YbAuBi [P63mc]; r²SCAN+rVV10; computed VBM–CBM gap 0.0 eV
BaPdCu5P2 [P4/mmm]; DFT (r2SCAN); average Bader charge of Ba 1.35 e; average Bader charge of Pd -0.46 e; average Bader charge of Cu 0.19 e; average Bader charge of P -0.91 e